Formula; Space group; Case; Theory; Remark; Result
hexagonal lanthanum oxide; No. 164; Zr_La-H_i associate, charge +1, spin 1/2, about C1 symmetry, nucleus: La with 7 O at 2.34 to 2.84 Å, 4.78 Å from the atom with the most spin; r²SCAN on HSE06 geometries; this charge is never the stable one; net spin on the atom (in its Voronoi cell) 0.006 electrons
rutile SnO2; P42/mnm; Ga on Sn's site next to a vacancy of O, charge +2, spin 1/2, about Cs symmetry, nucleus: Sn with 6 O at 2.02 to 2.21 Å, 2.21 Å from the atom with the most spin; PBEsol on HSE06 geometries; the isotropic part lacks core polarization; "isotropic ¹¹⁹Sn hyperfine coupling a 124 MHz; axial ¹¹⁹Sn hyperfine coupling b (A∥ = a + 2b) 3.19 MHz"
rhombohedral Bi2Se3; R-3m; interstitial Ti; G0W0@r²SCAN + r²SCAN+rVV10 relaxation energies; "a lower state may be missing; spin-orbit coupling matters here, and is left out; less sure for a partly filled d or f shell; a charge may not be stable; not converged with the cell's size; not checked against measurements"; transition level above valence band (+4/+3) 0.36 eV
gaseous CoCp(CO)(SMe2); -; name: carbonyl(cyclopentadienyl)(dimethyl sulfide)cobalt; ωB97M-V//ωB97X-D3(BJ); a ground state's spin is unsure; electronic energy of the triplet relative to the singlet 0.11 eV
alpha-alumina; -; Mo_Al center, charge 0, spin 3/2, about C3 symmetry, nucleus: O with 3 Al at 1.84 to 2.02 Å and 1 Mo at 2.08 Å, 2.08 Å from the atom with the most spin, mean of 3 alike; hybrid DFT (HSE06); -; "isotropic ¹⁷O hyperfine coupling a -0.56 MHz; axial ¹⁷O hyperfine coupling b (A∥ = a + 2b) 1.54 MHz; quadrupole coupling eQVzz/h of ¹⁷O 2.44 MHz; field-gradient asymmetry η 0.47; net spin on the atom (in its Voronoi cell) 0.069 electrons; net p spin on the atom (in its PAW sphere) 0.018 electrons"
wurtzite aluminum nitride; -; B_Al-Hf_Al associate, charge +1, atom: B with 4 N at 1.63 to 1.69 Å, part of the defect; r²SCAN ΔSCF; such values missed their lab check, which had only other elements; "core-level B 1s binding-energy shift (relative to B on Al's site at charge 0) 0.49 eV; initial-state part of the B 1s shift (relative to B on Al's site at charge 0) 0.49 eV; final-state (screening) part of the B 1s shift (relative to B on Al's site at charge 0) 0.00 eV"
amorphous SiO2 surface bearing 1.4 free OH groups per square nanometer; -; "etch step (*O)SiF3 + HF(g) + NH3(g) → *OH + NH3(g) + SiF4(g) (HF breaking the last Si-O back bond, with NH3 as the proton's relay; once the site has reacted with 2 HF), at the Si that starts bonded to F at 1.56, F at 1.57, F at 1.58 and O at 1.59 Å, whose 1.59 Å bond breaks, 1.45 nm² cell"; RPBE//r²SCAN+rVV10; "r2SCAN+rVV10 missed its lab check on barriers; a barrierless path may exist; a higher saddle may lie on the way; one patch of a glass that a learned potential made; one site of one small amorphous model; the saddle covers only a later part of the step; the surface is metastable, as it has a lower form"; "activation barrier (from the adsorbed state) 0.24 eV; transition-state energy (relative to the separated reactants) -0.15 eV; overall barrier (largest rise from any state to a later one, desorption included) 0.24 eV"
amorphous multicomponent oxide with In, Ga and Zn cations in a mole ratio of 2:1:3; -; O atom (neighbours Ga at 1.84 Å (which has 4 O), Zn at 2.00 Å (5 O), Zn at 2.05 Å (4 O), Ga at 2.14 Å (5 O)), defect-free, quenched sample 7; DFT (r2SCAN); "not checked against measurements; a learned potential made the glass"; initial-state O 1s binding-energy shift (relative to its element's mean in the defect-free film) -0.52 eV
zinc-blende ZnS; F-43m; Au on Zn's site; r²SCAN with HSE06 band edges; this method missed its lab check; "highest stable charge 1 e; lowest stable charge -1 e"
gas-phase conversion of HfI4 to Hf(SiCl3)I3 via silylation by SiHCl3 with release of HI; -; -; r²SCAN-D4//ωB97X-D3(BJ); "not checked against measurements; an atom bridges the metal and another atom in the product"; reaction enthalpy at 298 K 178.4 kJ/mol
amorphous In-Ga oxide (In:Ga = 1:1); -; "O atom (bonded to 2 In and 1 Ga; 3.70 Å from the defect) at an O vacancy holding one H (charge +1; as H on metal; the missing O was bonded to 1 In and 2 Ga; nearest metals Ga at 1.6 Å, In at 2.1 Å, Ga at 2.1 Å, In at 3.5 Å and Ga at 3.7 Å)"; LAK on r²SCAN geometries; "such values missed their lab check; a learned potential made the glass"; quadrupole coupling C_Q of ¹⁷O 3.95 MHz
zinc oxide (ZnO); No. 186; wurtzite structure, in uniaxial strain normal to (11-20), lateral lattice held; DFT (r2SCAN); past the first instability in r2SCAN; stiffness of the softest long-wavelength acoustic wave (at 21% tensile strain) -176.0 GPa
zinc-blende InP; F-43m; interstitial Si, charge +2; HSE06 (partly with r²SCAN force constants) + T-matrix; "not checked against measurements; the defect's scattering is probably a little low; a charged defect's resonance can depend on the cell's size"; lowest resonant phonon-scattering frequency (sharp or broad, from the scattering phase shifts) 2.5 THz
amorphous In-Ga-Zn oxide (In:Ga:Zn = 3:2:1); -; "O atom (bonded to 1 In and 2 Ga; to 2 In and 2 Ga without the defect; 2.32 Å from the defect) at an O vacancy holding two H (charge 0; as two H on metals; the missing O was bonded to 2 In, 1 Ga and 1 Zn; nearest metals Zn at 1.7 Å, Ga at 2.0 Å, In at 2.8 Å, In at 2.8 Å and In at 3.2 Å)"; DFT (r2SCAN); "such values missed their lab check; a learned potential made the glass; includes a lasting rearrangement of the glass"; "quadrupole coupling C_Q of ¹⁷O 3.89 MHz; field-gradient asymmetry η 0.85"
step CH3CH(CH3)OH* → CH3CH(CH2)OH* + H* on COD-precovered Ru(0001) (1.3 COD/nm²); -; 1.59 nm² cell, cod: 1,5-cyclooctadiene; optB88-vdW//rev-vdW-DF2; the same calculation in rev-vdW-DF2 missed its lab check on clean surfaces' barriers; activation barrier from the adsorbed reactant 0.85 eV
niobium phosphide (NbP); No. 109; self-supporting film (orientation (112), thickness 1.09 nm), 10 atomic layers, unlike faces with the top one Nb-terminated, with 3.4 F atoms/nm² adsorbed in an ordered layer on the top face; DFT (r2SCAN); magnetic here, unlike the bulk, perhaps spuriously; "height of F above the film's highest atom 1.41 Å; shortest distance from adsorbed F to Nb 2.16 Å"